According to SevenNet-l3i5 (machine-learned potential), CuZr₂Sb₃ (space group P4̄m2) (+2% biaxial strain in the (001) plane, other dimensions held) has an energy relative to the unstrained cell of 8.422 meV/atom and a mean in-plane stress, positive in tension of 2.742 GPa.
At the rVV10 level, C10F8 (space group P21/c) (+2.4% uniaxial strain along [010], other dimensions held) shows an energy relative to the unstrained cell of 0.360 meV/atom and a uniaxial stress, positive in tension of 0.430 GPa.
At the r²SCAN level, Ga₃AlPAs₃ (space group Pmm2) (+3% uniaxial strain along [100]) shows an energy relative to the unstrained cell of 7.250 meV/atom and a uniaxial stress, positive in tension of 3.495 GPa.
According to EAM (force field), FeCoNi₂ (space group I4/mmm) (+2.4% biaxial strain in the (001) plane, other dimensions held) has an energy relative to the unstrained cell of 12.70 meV/atom and a mean in-plane stress, positive in tension of 7.088 GPa.